Computed values

Task: estimate the transition-state theory on rev-vdW-DF2//r²SCAN+rVV10 (no better than guessing on published processes) result for the initial uptake of (2,4-dimethylpentadienyl)(ethylcyclopentadienyl)ruthenium after the inhibitor aniline (100 Pa; a full layer wherever it stays) on bare TiN(100) versus amorphous Si3N4 with 4.3 NH2 and 4.3 NH per nm² (precursor at 10 Pa) (remark: this method missed its lab check on sticking probabilities; first steps on ideal surfaces, not a film's selectivity; one patch of a glass that a learned potential made; the limits are for a further step that takes 1 s or no time; the slab has a lower form; this approach missed its lab check on selectivity; uptake on Si3N4 may be too low; uptake on TiN(100) is rough).
Answer: lower bound of log10 of the TiN(100)-to-Si3N4 uptake-rate ratio at 150 °C -57.4 and upper bound on log10(r_TiN(100)/r_Si3N4) at 150 °C -50.1